{"formula": "cadmium gallium aluminum selenide CdGaAlSe4", "sg": "I-4", "xc": "a photovoltaic cell's simulation (drift-diffusion, with HSE06's gap and AMSET on r²SCAN's bands)", "PCE under solar illumination [%]": 8.26, "FF under sunlight [%]": 86, "J_sc/P_in under sunlight [mA/W]": 53, "open-circuit voltage under solar illumination [V]": 1.81}